DFT results

hybrid DFT (HSE06) run on As DB (backed by 2 Ga + 1 In) near the Al₂O₃/In₀.₅Ga₀.₅As(110) interface, 1.0 Å into the In0.5Ga0.5As from interface 1, the upper (110) face of In0.5Ga0.5As against Al2O3, total charge 0, reaction: among the atoms of As• + HCl, a step that breaks As-Ga, Al-O, Al-O, Al-O, Al-Cl and O-H and forms As-Cl, Ga-O, Al-O, Al-H, O-Al, Al-O and Al-H (remark: one path at one site in one model; may include a change elsewhere in the stack; the reactants have a lower arrangement; not checked against measurements) finished: E_IS relative to neutral DB + HCl(g) = -0.51 eV